## MnPSe3 [C2/m]
r²SCAN+rVV10 results
phonon contribution to the Helmholtz free energy (T = 50 K): 34 meV atom⁻¹
phonon contribution to the Helmholtz free energy (T = 100 K): 29 meV atom⁻¹
phonon contribution to the Helmholtz free energy (T = 200 K): 9 meV atom⁻¹
phonon contribution to the Helmholtz free energy (T = 298 K): -22 meV atom⁻¹
phonon contribution to the Helmholtz free energy (T = 600 K): -159 meV atom⁻¹
phonon contribution to the Helmholtz free energy (T = 1000 K): -399 meV atom⁻¹

## scheelite-type CrErO4
r²SCAN+U results
phonon contribution to the Helmholtz free energy (T = 50 K): 71 meV atom⁻¹
phonon contribution to the Helmholtz free energy (T = 100 K): 69 meV atom⁻¹
phonon contribution to the Helmholtz free energy (T = 200 K): 60 meV atom⁻¹
phonon contribution to the Helmholtz free energy (T = 298 K): 44 meV atom⁻¹
phonon contribution to the Helmholtz free energy (T = 600 K): -41 meV atom⁻¹
phonon contribution to the Helmholtz free energy (T = 1000 K): -208 meV atom⁻¹

## CdAl4Sb4S [R3m]
r²SCAN+rVV10 results
phonon contribution to the Helmholtz free energy (T = 50 K): 35 meV atom⁻¹
phonon contribution to the Helmholtz free energy (T = 100 K): 31 meV atom⁻¹
phonon contribution to the Helmholtz free energy (T = 200 K): 11 meV atom⁻¹
phonon contribution to the Helmholtz free energy (T = 298 K): -19 meV atom⁻¹
phonon contribution to the Helmholtz free energy (T = 600 K): -153 meV atom⁻¹
phonon contribution to the Helmholtz free energy (T = 1000 K): -389 meV atom⁻¹

## CrPt3O8 [P63mc]
r2SCAN meta-GGA results
phonon contribution to the Helmholtz free energy (T = 50 K): 76 meV atom⁻¹
phonon contribution to the Helmholtz free energy (T = 100 K): 75 meV atom⁻¹
phonon contribution to the Helmholtz free energy (T = 200 K): 68 meV atom⁻¹
phonon contribution to the Helmholtz free energy (T = 298 K): 55 meV atom⁻¹
phonon contribution to the Helmholtz free energy (T = 600 K): -19 meV atom⁻¹
phonon contribution to the Helmholtz free energy (T = 1000 K): -172 meV atom⁻¹

## K2CN2 [C2/m]
r2SCAN meta-GGA results
phonon contribution to the Helmholtz free energy (T = 50 K): 78 meV atom⁻¹
phonon contribution to the Helmholtz free energy (T = 100 K): 75 meV atom⁻¹
phonon contribution to the Helmholtz free energy (T = 200 K): 60 meV atom⁻¹
phonon contribution to the Helmholtz free energy (T = 298 K): 36 meV atom⁻¹
phonon contribution to the Helmholtz free energy (T = 600 K): -72 meV atom⁻¹
phonon contribution to the Helmholtz free energy (T = 1000 K): -267 meV atom⁻¹

## Sr3EuRhO6 [R-3c]
r2SCAN meta-GGA results
phonon contribution to the Helmholtz free energy (T = 50 K): 51 meV atom⁻¹
phonon contribution to the Helmholtz free energy (T = 100 K): 49 meV atom⁻¹
phonon contribution to the Helmholtz free energy (T = 200 K): 38 meV atom⁻¹
phonon contribution to the Helmholtz free energy (T = 298 K): 17 meV atom⁻¹
phonon contribution to the Helmholtz free energy (T = 600 K): -84 meV atom⁻¹
phonon contribution to the Helmholtz free energy (T = 1000 K): -276 meV atom⁻¹

## Sn3Zn2O8 [C2/m]
r2SCAN meta-GGA results
phonon contribution to the Helmholtz free energy (T = 50 K): 67 meV atom⁻¹
phonon contribution to the Helmholtz free energy (T = 100 K): 65 meV atom⁻¹
phonon contribution to the Helmholtz free energy (T = 200 K): 56 meV atom⁻¹
phonon contribution to the Helmholtz free energy (T = 298 K): 40 meV atom⁻¹
phonon contribution to the Helmholtz free energy (T = 600 K): -45 meV atom⁻¹
phonon contribution to the Helmholtz free energy (T = 1000 K): -214 meV atom⁻¹

## Ba4AgCuO6 [Cmcm]
r2SCAN meta-GGA results
phonon contribution to the Helmholtz free energy (T = 50 K): 43 meV atom⁻¹
phonon contribution to the Helmholtz free energy (T = 100 K): 40 meV atom⁻¹
phonon contribution to the Helmholtz free energy (T = 200 K): 23 meV atom⁻¹
phonon contribution to the Helmholtz free energy (T = 298 K): -3 meV atom⁻¹
phonon contribution to the Helmholtz free energy (T = 600 K): -122 meV atom⁻¹
phonon contribution to the Helmholtz free energy (T = 1000 K): -339 meV atom⁻¹

## Ta3S2 [Aem2]
r2SCAN meta-GGA results
phonon contribution to the Helmholtz free energy (T = 50 K): 40 meV atom⁻¹
phonon contribution to the Helmholtz free energy (T = 100 K): 37 meV atom⁻¹
phonon contribution to the Helmholtz free energy (T = 200 K): 22 meV atom⁻¹
phonon contribution to the Helmholtz free energy (T = 298 K): -3 meV atom⁻¹
phonon contribution to the Helmholtz free energy (T = 600 K): -122 meV atom⁻¹
phonon contribution to the Helmholtz free energy (T = 1000 K): -337 meV atom⁻¹

## LuSBr [Pmmn]
r²SCAN+rVV10 results
phonon contribution to the Helmholtz free energy (T = 50 K): 28 meV atom⁻¹
phonon contribution to the Helmholtz free energy (T = 100 K): 22 meV atom⁻¹
phonon contribution to the Helmholtz free energy (T = 200 K): -1 meV atom⁻¹
phonon contribution to the Helmholtz free energy (T = 298 K): -35 meV atom⁻¹
phonon contribution to the Helmholtz free energy (T = 600 K): -183 meV atom⁻¹
phonon contribution to the Helmholtz free energy (T = 1000 K): -438 meV atom⁻¹

## Mn3Ni [P63/mmc]
r2SCAN meta-GGA results
phonon contribution to the Helmholtz free energy (T = 50 K): 34 meV atom⁻¹
phonon contribution to the Helmholtz free energy (T = 100 K): 32 meV atom⁻¹
phonon contribution to the Helmholtz free energy (T = 200 K): 16 meV atom⁻¹
phonon contribution to the Helmholtz free energy (T = 298 K): -10 meV atom⁻¹
phonon contribution to the Helmholtz free energy (T = 600 K): -132 meV atom⁻¹
phonon contribution to the Helmholtz free energy (T = 1000 K): -353 meV atom⁻¹

## Cs2La2CeS6 [C2/m]
r²SCAN+rVV10 results
phonon contribution to the Helmholtz free energy (T = 50 K): 27 meV atom⁻¹
phonon contribution to the Helmholtz free energy (T = 100 K): 21 meV atom⁻¹
phonon contribution to the Helmholtz free energy (T = 200 K): -2 meV atom⁻¹
phonon contribution to the Helmholtz free energy (T = 298 K): -36 meV atom⁻¹
phonon contribution to the Helmholtz free energy (T = 600 K): -184 meV atom⁻¹
phonon contribution to the Helmholtz free energy (T = 1000 K): -440 meV atom⁻¹

## Mg2ZrO4 [C2/m]
r2SCAN meta-GGA results
phonon contribution to the Helmholtz free energy (T = 50 K): 71 meV atom⁻¹
phonon contribution to the Helmholtz free energy (T = 100 K): 70 meV atom⁻¹
phonon contribution to the Helmholtz free energy (T = 200 K): 64 meV atom⁻¹
phonon contribution to the Helmholtz free energy (T = 298 K): 50 meV atom⁻¹
phonon contribution to the Helmholtz free energy (T = 600 K): -26 meV atom⁻¹
phonon contribution to the Helmholtz free energy (T = 1000 K): -183 meV atom⁻¹

## Fe2V(PO4)3 [C2/c]
r²SCAN+U results
phonon contribution to the Helmholtz free energy (T = 50 K): 91 meV atom⁻¹
phonon contribution to the Helmholtz free energy (T = 100 K): 90 meV atom⁻¹
phonon contribution to the Helmholtz free energy (T = 200 K): 83 meV atom⁻¹
phonon contribution to the Helmholtz free energy (T = 298 K): 69 meV atom⁻¹
phonon contribution to the Helmholtz free energy (T = 600 K): -2 meV atom⁻¹
phonon contribution to the Helmholtz free energy (T = 1000 K): -149 meV atom⁻¹

## SnZn2S4 [I-42m]
r2SCAN meta-GGA results
phonon contribution to the Helmholtz free energy (T = 50 K): 38 meV atom⁻¹
phonon contribution to the Helmholtz free energy (T = 100 K): 35 meV atom⁻¹
phonon contribution to the Helmholtz free energy (T = 200 K): 18 meV atom⁻¹
phonon contribution to the Helmholtz free energy (T = 298 K): -9 meV atom⁻¹
phonon contribution to the Helmholtz free energy (T = 600 K): -132 meV atom⁻¹
phonon contribution to the Helmholtz free energy (T = 1000 K): -355 meV atom⁻¹

## MoTe2 [P21/m]
r²SCAN+rVV10 results
phonon contribution to the Helmholtz free energy (T = 50 K): 27 meV atom⁻¹
phonon contribution to the Helmholtz free energy (T = 100 K): 22 meV atom⁻¹
phonon contribution to the Helmholtz free energy (T = 200 K): 1 meV atom⁻¹
phonon contribution to the Helmholtz free energy (T = 298 K): -32 meV atom⁻¹
phonon contribution to the Helmholtz free energy (T = 600 K): -177 meV atom⁻¹
phonon contribution to the Helmholtz free energy (T = 1000 K): -428 meV atom⁻¹

## BiCaF6 [R-3]
r2SCAN meta-GGA results
phonon contribution to the Helmholtz free energy (T = 50 K): 39 meV atom⁻¹
phonon contribution to the Helmholtz free energy (T = 100 K): 35 meV atom⁻¹
phonon contribution to the Helmholtz free energy (T = 200 K): 16 meV atom⁻¹
phonon contribution to the Helmholtz free energy (T = 298 K): -12 meV atom⁻¹
phonon contribution to the Helmholtz free energy (T = 600 K): -140 meV atom⁻¹
phonon contribution to the Helmholtz free energy (T = 1000 K): -368 meV atom⁻¹

## In2CuSeS3 [P1]
r2SCAN meta-GGA results
phonon contribution to the Helmholtz free energy (T = 50 K): 31 meV atom⁻¹
phonon contribution to the Helmholtz free energy (T = 100 K): 26 meV atom⁻¹
phonon contribution to the Helmholtz free energy (T = 200 K): 5 meV atom⁻¹
phonon contribution to the Helmholtz free energy (T = 298 K): -27 meV atom⁻¹
phonon contribution to the Helmholtz free energy (T = 600 K): -167 meV atom⁻¹
phonon contribution to the Helmholtz free energy (T = 1000 K): -412 meV atom⁻¹

## GaNaCl4 [P212121]
r²SCAN+rVV10 results
phonon contribution to the Helmholtz free energy (T = 50 K): 30 meV atom⁻¹
phonon contribution to the Helmholtz free energy (T = 100 K): 25 meV atom⁻¹
phonon contribution to the Helmholtz free energy (T = 200 K): 2 meV atom⁻¹
phonon contribution to the Helmholtz free energy (T = 298 K): -32 meV atom⁻¹
phonon contribution to the Helmholtz free energy (T = 600 K): -177 meV atom⁻¹
phonon contribution to the Helmholtz free energy (T = 1000 K): -428 meV atom⁻¹

## Zr3WN6 [Cmc21]
r2SCAN meta-GGA results
phonon contribution to the Helmholtz free energy (T = 50 K): 73 meV atom⁻¹
phonon contribution to the Helmholtz free energy (T = 100 K): 72 meV atom⁻¹
phonon contribution to the Helmholtz free energy (T = 200 K): 64 meV atom⁻¹
phonon contribution to the Helmholtz free energy (T = 298 K): 49 meV atom⁻¹
phonon contribution to the Helmholtz free energy (T = 600 K): -32 meV atom⁻¹
phonon contribution to the Helmholtz free energy (T = 1000 K): -194 meV atom⁻¹

## Zn2Ca2As3 [C2/m]
r2SCAN meta-GGA results
phonon contribution to the Helmholtz free energy (T = 50 K): 27 meV atom⁻¹
phonon contribution to the Helmholtz free energy (T = 100 K): 23 meV atom⁻¹
phonon contribution to the Helmholtz free energy (T = 200 K): 3 meV atom⁻¹
phonon contribution to the Helmholtz free energy (T = 298 K): -29 meV atom⁻¹
phonon contribution to the Helmholtz free energy (T = 600 K): -169 meV atom⁻¹
phonon contribution to the Helmholtz free energy (T = 1000 K): -415 meV atom⁻¹

## YBiSe3 [P21/m]
r²SCAN+rVV10 results
phonon contribution to the Helmholtz free energy (T = 50 K): 21 meV atom⁻¹
phonon contribution to the Helmholtz free energy (T = 100 K): 14 meV atom⁻¹
phonon contribution to the Helmholtz free energy (T = 200 K): -12 meV atom⁻¹
phonon contribution to the Helmholtz free energy (T = 298 K): -51 meV atom⁻¹
phonon contribution to the Helmholtz free energy (T = 600 K): -212 meV atom⁻¹
phonon contribution to the Helmholtz free energy (T = 1000 K): -487 meV atom⁻¹

## Ga2Sr2S5 [Pbca]
r2SCAN meta-GGA results
phonon contribution to the Helmholtz free energy (T = 50 K): 36 meV atom⁻¹
phonon contribution to the Helmholtz free energy (T = 100 K): 32 meV atom⁻¹
phonon contribution to the Helmholtz free energy (T = 200 K): 15 meV atom⁻¹
phonon contribution to the Helmholtz free energy (T = 298 K): -13 meV atom⁻¹
phonon contribution to the Helmholtz free energy (T = 600 K): -140 meV atom⁻¹
phonon contribution to the Helmholtz free energy (T = 1000 K): -368 meV atom⁻¹

## Sr2SeS [R-3m]
r²SCAN+rVV10 results
phonon contribution to the Helmholtz free energy (T = 50 K): 26 meV atom⁻¹
phonon contribution to the Helmholtz free energy (T = 100 K): 21 meV atom⁻¹
phonon contribution to the Helmholtz free energy (T = 200 K): 0.0 meV atom⁻¹
phonon contribution to the Helmholtz free energy (T = 298 K): -33 meV atom⁻¹
phonon contribution to the Helmholtz free energy (T = 600 K): -178 meV atom⁻¹
phonon contribution to the Helmholtz free energy (T = 1000 K): -430 meV atom⁻¹